Zn$_5$Mg$_2$O$_7$ (#160); r2SCAN+rVV10; ΔE$_f$ -2.00 eV atom⁻¹
PtCuGa (P63/mmc); DFT (PBEsol); ΔE$_f$ -0.38 eV atom⁻¹
TiOsIn2 (F-43m); DFT (PBEsol); ΔE$_f$ 0.14 eV atom⁻¹
ZrCoGe (P4/nmm); r2SCAN+rVV10; ΔE$_f$ -0.68 eV atom⁻¹
NiLa$_2$Ba (#160); MACE-MPA-0 (machine-learned potential); ΔE$_f$ -0.11 eV atom⁻¹
Sn$_3$Hf$_2$S$_{10}$ (#164); r2SCAN+rVV10 (remark: doubtful: it includes the strain energy of another functional's geometry); ΔE$_f$ -1.10 eV atom⁻¹
W3Ag (Pm-3m); MS0; ΔE$_f$ 0.51 eV atom⁻¹
Ga$_2$In$_2$PSb$_3$ (#160); r2SCAN meta-GGA; ΔE$_f$ -0.25 eV atom⁻¹
MoNi3 (Pmmm); DFT-LDA (remark: doubtful: it includes the strain energy of another functional's geometry); ΔE$_f$ -0.04 eV atom⁻¹
Y4Rh3Pd (P4/mmm); r2SCAN+SOC; ΔE$_f$ -0.89 eV atom⁻¹
Sn$_2$AuCu$_3$ (#164); DFT-LDA; ΔE$_f$ 0.12 eV atom⁻¹
InScN$_2$ (#141); PET-OMAD-S+D3(BJ) (machine-learned potential); ΔE$_f$ -1.03 eV atom⁻¹
NaRbBr$_2$ (#129); r2SCAN meta-GGA; ΔE$_f$ -1.91 eV atom⁻¹
Ru$_2$GeZn (#123); HSE06 hybrid DFT; ΔE$_f$ -0.22 eV atom⁻¹
In3Ga2As5 (Imm2); PET-MAD-S 1.6 (machine-learned potential); ΔE$_f$ -0.39 eV atom⁻¹
Ga$_5$AlMg$_2$Ba$_2$ (#21); HSE06 hybrid DFT; ΔE$_f$ -0.41 eV atom⁻¹
RhPt$_3$ (#187); r2SCAN+rVV10; ΔE$_f$ 0.03 eV atom⁻¹
LaCdRbF$_6$ (#149); TM (remark: doubtful: it includes the strain energy of another functional's geometry); ΔE$_f$ -3.15 eV atom⁻¹
Pd$_2$CaGeSi (#107); r2SCAN+D3(BJ)-ATM; ΔE$_f$ -0.79 eV atom⁻¹
La$_2$Si (#63); r2SCAN meta-GGA; ΔE$_f$ -0.55 eV atom⁻¹
MoReS$_3$Te (#156); rev-vdW-DF2; ΔE$_f$ -0.56 eV atom⁻¹
In$_4$AgAu (#123); optB86b-vdW (remark: doubtful: it includes the strain energy of another functional's geometry); ΔE$_f$ -0.10 eV atom⁻¹
Ir$_2$EuBaGe$_6$ (#38); DFT (PBEsol); ΔE$_f$ -0.62 eV atom⁻¹
GaIn$_2$SbAs$_2$ (#44); HSE06 hybrid DFT (remark: doubtful: it includes the strain energy of another functional's geometry); ΔE$_f$ -0.33 eV atom⁻¹
V$_3$HfS$_3$Se$_5$ (#6); r2SCAN meta-GGA (remark: doubtful: it includes the strain energy of another functional's geometry); ΔE$_f$ -1.06 eV atom⁻¹
Bi$_2$AsP$_5$S$_{12}$ (#6); rVV10; ΔE$_f$ -0.20 eV atom⁻¹
MgBa$_2$Cl$_6$ (#189); r2SCAN meta-GGA; ΔE$_f$ -2.54 eV atom⁻¹
AuAgAl2 (P4/mmm); HSE06 hybrid DFT (remark: doubtful: it includes the strain energy of another functional's geometry); ΔE$_f$ -0.13 eV atom⁻¹
CaGaAlS4 (Cmcm); DFT (PBEsol); ΔE$_f$ -1.24 eV atom⁻¹
AlCuBaSi$_2$ (#119); DFT (PBEsol); ΔE$_f$ -0.35 eV atom⁻¹
AuAgCuNa$_3$C$_6$ (#8); DFT (PBEsol); ΔE$_f$ 0.40 eV atom⁻¹
Pd$_2$Nb (#71); TM; ΔE$_f$ -0.43 eV atom⁻¹